[r2SCAN] Ba3RhIn3 [C2/m]: formation enthalpy = -0.52 eV/atom